DFT results

At the HSE06 level, Ca3Al3TaSi2O14 (space group P321) shows a formation energy of -3.15 eV per atom. At the HSE06 level, SrCu$_2$O$_2$ (space group I4$_1$/amd) shows a lattice thermal conductivity along a at 300 K by the Boltzmann equation in HSE06 of 2.20 W/(m K), a lattice thermal conductivity along b at 300 K by the Boltzmann equation in HSE06 of 2.20 W/(m K), a lattice thermal conductivity along c at 300 K by the Boltzmann equation in HSE06 of 2.44 W/(m K), a free path beyond which half of the heat is carried at 300 K by the Boltzmann equation in HSE06 of 10.9 nm, a mean lattice thermal conductivity with one isotope of each element at 300 K by the Boltzmann equation in HSE06 of 2.29 W/(m K) and a share of the heat-carrying phonons' scattering that is by four-phonon collisions at 300 K by the Boltzmann equation in HSE06 of 20.5 %. According to phonons alone in r2SCAN, at 300 K, orthorhombic NiSi (space group Pnma) has a mean free path of electrons at 300 K in r2SCAN, with any correction for spin-orbit coupling of 14.6 nm and a phonon-limited resistivity at 300 K in r2SCAN, with any correction for spin-orbit coupling of 9.13 μΩ cm. At the Boltzmann equation in PET-MAD, on a structure that the potential relaxed and DFT didn't level, zinc-blende InAs (space group F$\bar{4}$3m) (temperature: 300, grain: 20) shows a mean lattice thermal conductivity in grains of 20 nm at 300 K by the Boltzmann equation in a learned potential of 3.21 W/(m K). At the r2SCAN+rVV10 level, a Li$_2$CdI$_4$(1 1 0) slab (space group Pnma) (remark: perhaps lowered by a distortion) shows a surface energy of 0.25 J/m². At the r2SCAN level, Sr$_3$In$_2$P$_4$ (space group Pnnm) shows a bulk modulus of 46 GPa. According to r2SCAN, a Ni$_7$Al(1 1 0) slab (space group Fm$\bar{3}$m) has a work function of 4.46 eV. At the PBEsol, from the optical spectrum level, WC-type WN (wavelength: 532, thickness: 10) shows a plasma energy of the free electrons of 8.51 eV. According to r2SCAN, Ce$_2$CoSi$_2$ (space group C2/m) has a bulk modulus of 66 GPa. At the r2SCAN+U level, a LiNbO3-type ZnTiO$_3$(11$\bar{2}$0) slab shows a surface energy of 1.37 J/m². According to Meep, on r2SCAN, perovskite GdCrO$_3$ (gap: own, wavelength: 193, period: 100, width: 30, height: 150) has a wire-grid extinction ratio at 193 nm of 35.4 dB and a wire-grid transmittance at 193 nm of 29 %. According to r2SCAN+rVV10, a Ni$_6$SbTe$_2$(0 0 1) slab (space group I$\bar{4}$m2) (ISPIN = 1) has a work function of 4.30 eV. At the r2SCAN+rVV10 level, Ho$_2$AlS (space group Cmcm) shows a density of 7.29 g/cm³, an energy above competing phases of 12 meV/atom and a states at Fermi level of 0.40 per eV per atom. According to r2SCAN+rVV10, Ag$_2$CdSnTe$_3$Se (space group Cm) has a lattice thermal conductivity in its best direction at 300 K by the Boltzmann equation in r2SCAN of 0.80 W/(m K). At the HSE06 level, CaFeOSe (space group Pnma) (remark: without scattering by spins) shows a lattice thermal conductivity along a at 300 K by the Boltzmann equation in HSE06 of 6.03 W/(m K), a lattice thermal conductivity along b at 300 K by the Boltzmann equation in HSE06 of 6.12 W/(m K), a lattice thermal conductivity along c at 300 K by the Boltzmann equation in HSE06 of 4.42 W/(m K), a mean lattice thermal conductivity with one isotope of each element at 300 K by the Boltzmann equation in HSE06 of 5.59 W/(m K) and a lattice thermal conductivity in its best direction at 300 K by the Boltzmann equation in HSE06 of 6.12 W/(m K). According to phonons at Γ and the response to a field (r2SCAN), Zn$_3$Se$_2$S (space group Cc) has a static permittivity, as AMSET was given it of 9.2 and a polar phonon's effective energy of 34 meV. According to r2SCAN, CdGa$_5$O$_8$ (space group F$\bar{4}$3m) has a formation energy of -1.83 eV per atom. At the phonons alone in r2SCAN, at 300 K level, SrPd2Bi2 (space group P21/m) shows a mean free path of electrons at 300 K in r2SCAN of 5.5 nm. At the r2SCAN+rVV10 level, Zr$_2$CuSb$_3$ (space group P2$_1$/m) shows a width of the hyperbolic range of photon energy of 0.00 eV, a chroma C* of 1, a lightness L* of 74, a redness a* of 1, a yellowness b* of 0.0 and a least plasma energy over polarisations of 1.61 eV. According to r2SCAN, a ScIrGe(0001) slab (space group P$\bar{6}$2m) has a surface energy of 2.06 J/m². At the r2SCAN level, TiCoGe (space group P$\bar{6}$2m) shows a volume of 13.7 Å³ per atom. At the r2SCAN level, the (112) surface of D023 ZrAl3 (space group I4/mmm) shows a surface energy of 1.67 J/m². At the r2SCAN+rVV10 level, BaInSb (space group Pnma) shows a magnetic moment of 0.00 μB per atom. At the HSE06 level, LiNi$_3$O$_4$ (space group C2/m) shows a free path beyond which half of the heat is carried at 300 K by the Boltzmann equation in HSE06 of 51.6 nm and a share of the heat-carrying phonons' scattering that is by four-phonon collisions at 300 K by the Boltzmann equation in HSE06 of 10.2 %.